DFT results

compound	symmetry	system	theory	remark	heat of formation [eV/atom]
monoclinic Pb2CdSnTe4	P2/m	-	SevenNet-0 (machine-learned potential)	-	-0.38
orthorhombic Y3ScGe8	C222	-	HSE	-	-0.50
rhombohedral Th2S2SeH2	R-3m	2D sheet, 1 layer thick	PET-OMat-S+D3(BJ) (machine-learned potential)	-	-1.48
tetragonal Zr2TiO6	P4_2/mnm	-	DFT-LDA	doubtful: it includes the strain energy of another functional's geometry	-3.60
orthorhombic YTaN2O	Pmc2_1	-	WC	doubtful: it includes the strain energy of another functional's geometry	-2.06
Zr4Ag3	I4/mmm	-	PET-MAD-S 1.6 (machine-learned potential)	-	-0.11
orthorhombic Hf4TiC2N3	Immm	-	GGA-PBEsol	-	-1.54
Ti3FeN	Cmcm	-	DFT-LDA	doubtful: it includes the strain energy of another functional's geometry	-1.10